Simulation summary

Sc4Pd2AuIn in No. 166, (11-20) surface, 4.7 Å thick
functional: HSE06
calculated band gap: 0.00 eV

ordered SrCuSc0.75Al0.25N in No. 107
functional: SevenNet-0 (machine-learned potential)
volume: 19.7 Å³ per atom

AgAl in No. 176, (0001) surface, 9.4 Å thick
functional: AM05
work function: 4.03 eV

Ti2NbB4 in No. 71, Sn replacing Nb, 1/5 substitution
functional: optB88-vdW
density of states within about 0.4 eV of the Fermi level: 0.309 states/eV per atom

rocksalt tantalum monocarbide, Al replacing Ta, 6.25% Al doping
functional: TM
density of states within about 0.4 eV of the Fermi level: 0.321 states/eV per atom

SrCa11 in No. 123, neutral vacancy on the Ca sublattice (site 2 of 5), calculated in a cell of 24 atoms
functional: r2SCAN
mean outward shift of the defect site's first shell of neighbours: -0.017 Å
largest shift of a host atom: 0.046 Å

NbW3 in Fm-3m, (110) surface, 9.0 Å film
functional: r2SCAN
surface energy: 3.25 J/m²

In3Ga3P2As4 in No. 156, Cd replacing In (next to 4 P), 1/9 substitution
functional: PET-OMat-S (machine-learned potential)
substitution energy: 0.62 eV